With r²SCAN, we obtain for BaLaAs (Fmmm) a bulk modulus B0 of 38 GPa.
With r²SCAN, we obtain for a neutral K vacancy (V(K)) (next to 6 I) in K5AuI4 (I4/mmm) (30-atom host supercell) a mean outward displacement of first-shell atoms from the defect site of 0.048 angstrom and a displacement d_max of the most displaced host atom of 0.134 angstrom.
With r²SCAN, we obtain for Ag5ZnSb (P4/mmm) a bulk modulus B0 of 81 GPa.
Calculations on a Sn-for-Al substitution (Sn(Al)) in SrAl2Se4 (Cccm) (1-in-16 replacement) with M06-SX yield a calculated largest gap near EF of 1.832 eV, a calculated electronic gap between occupied and empty levels of 0.986 eV, a net magnetic moment of the simulation cell (spin only) of 1 μ_B and a largest on-site spin moment of 0.197 μ_B.